| formula | space group | case | functional | remark | result |
|---|---|---|---|---|---|
| cubic CdZn₃Se₄ | No. 215 | N substitutional on Se (N_Se), in the growth that favours it most | r²SCAN with HSE06 band edges | - | formation energy E_f of the defect with charge +1 for a Fermi level at the top of the valence band 3.91 eV; formation energy E_f of the defect with charge 0 for a Fermi level at the top of the valence band 3.15 eV; formation energy E_f of the defect with charge -1 for a Fermi level at the top of the valence band 3.26 eV |
| (101̄)-oriented monoclinic Ni(VO)₂(PO₄)₂ surface | No. 14 | outermost layer V, subsurface 2 O, from the bulk band edges | r²SCAN+U | - | IP 5.97 eV |
| monoclinic HfSnSi₂O₇ | No. 5 | Hf vacancy (V_Hf) | r²SCAN with HSE06 band edges | further charges may be stable | (0/3-) defect level above the top of the valence band 1.67 eV; (0/3-) defect level below the bottom of the conduction band 2.49 eV; (3-/4-) defect level above the top of the valence band 2.49 eV; (3-/4-) defect level below the bottom of the conduction band 1.67 eV |
| (001)-oriented monoclinic Ag₂In₂Se₃S surface | No. 5 | outermost layer Se, subsurface In, from the bulk band edges | HSE | - | IP 6.15 eV |